Task: estimate the r²SCAN result for the (011) surface of orthorhombic perovskite lanthanum gallate (terminated by a half layer of O, with a half layer of Ga, a half layer of O and LaO beneath).
Answer: surface energy 1.53 J/m^2

Q: What does r²SCAN give for the (10-10) surface of hexagonal Sc3Rh3GeAs2 (P-62m) (Sc-terminated, with As beneath)?
A: The surface energy is 1.68 J/m^2.